With PBEsol, we obtain for the (110) surface of PtNiSi2 [P4mm] (4.6 Å film) a work function of 5.01 eV.